[DFT (PBEsol)] NiPtSi2Ti2 (P21/m): formation energy = -0.99 eV per atom
[DFT (PBE)] Al3NbTi2 (P-3m1), substitutional tin impurity at the aluminum site (11-fold site), 1 in 18 (remark: doubtful: it includes the strain energy of another functional's geometry): substitution energy = 0.46 eV
[DFT (PBEsol)] Al2InO6Sc (R3), neutral indium antisite on the scandium site, 40-atom cell: computed widest gap near the Fermi level = 3.280 eV, computed gap between filled and empty levels = 3.280 eV
[DFT (PBEsol)] Ba2NbO6Ti (P4/mmm): density of states within about 0.4 eV of the Fermi level = 0.211 states/eV per atom
[hybrid DFT (HSE06)] monoclinic Ga2O3: computed smallest direct gap = 4.452 eV; vs experiment: smallest direct gap 4.9 eV (β, ARPES)
[DFT (PBE)] hexagonal InN(11-20) slab, 3.6 Å film: mean distance to the nearest neighbour = 2.074 Å, distance between the film's outermost nuclei = 1.843 Å, shortest distance between two atoms = 2.074 Å
[DFT (PBEsol)] BC2As (Pmm2), neutral H interstitial, under +1% of biaxial strain in the (100) plane, 32-atom cell (remark: doubtful): density of states within about 0.4 eV of the Fermi level = 0.098 states/eV per atom
[SevenNet-0 (machine-learned potential)] GeNi2Si (Pmc21) (remark: without LO-TO splitting): highest zone-center phonon = 336 cm⁻¹
[DFT (PBEsol)] PtRh (R-3m), substitutional nickel impurity at the platinum site, 6.25% Ni: lattice constant a = 2.717 Å, lattice constant c = 13.27 Å, mean distance from the doped site to its 12 nearest neighbours = 2.682 Å, change in volume per atom = -0.921 %
[DFT (r2SCAN)] HgLiP (R3m), neutral mercury vacancy, under +3% of biaxial strain in the (111) plane, 24-atom cell: computed gap between filled and empty levels = 0.000 eV
[DFT (PBE)] GeSi3W2, film with its surfaces parallel to the (010) planes, about 12 Å thick ({110} on the underlying tetragonal axes), with Pd for the outermost Ge: work function = 4.64 eV
[BLYP] Cs4FHI2 (Cmmm): formation energy = -1.72 eV per atom
[DFT (PBEsol)] PtTe(10-10) slab (P63/mmc), 7.3 Å film: work function = 4.57 eV
[DFT (LDA)] AlSe (C2/m), 2D form, 2 layers: electron affinity = 3.83 eV
[DFT (PBE)] S2TaTi(100) slab (Imm2), 9.8 Å film: work function = 3.80 eV
[DFT (LDA)] GaAlO3 (R-3), (0001) surface, 13.4 Å film (remark: doubtful: it includes the strain energy of another functional's geometry): surface energy = 1.24 J/m²
[DFT (r2SCAN)] GeSiSn (P3m1): density of states within about 0.4 eV of the Fermi level = 0.056 states/eV per atom
[DFT (r2SCAN)] AlBNP (Cm), (010) surface, 4.6 Å film: density of states within about 0.2 eV of the Fermi level = 0.298 states/eV per atom
[DFT (PBEsol)] InLuNiZn(110) slab (F-43m), 9.1 Å film: work function = 4.06 eV
[DFT (PBEsol)] Pt4Se5S3, sheet (remark: doubtful): electron affinity = 4.36 eV
[DFT (PBEsol)] C3MoNbW(010) slab (Amm2), 8.9 Å film: work function = 4.24 eV
[DFT (PBE)] CoNiSi2 (Pmm2), (110) surface, 4.3 Å film: magnetic moment = 0.00 μB per atom
[DFT (PBEsol)] Al5As5Ga2Sb2 (Cm), substitutional zinc impurity at the aluminum site (site 1 of 5), 1 in 15: lattice constant a = 7.069 Å, lattice constant b = 4.081 Å, lattice constant c = 23.69 Å, mean distance from the doped site to its 4 nearest neighbours = 2.496 Å, change in volume per atom = -0.400 %
[DFT (LDA)] AlCu4(10-11) slab (R-3m), 9.0 Å film: work function = 4.57 eV